First-principles data

compound & symmetry & case & functional & volume per atom [A^3/atom] \\
\hline
In2Al3P2As3 & R3m & at 2 GPa & r2SCAN+D4 & 23 \\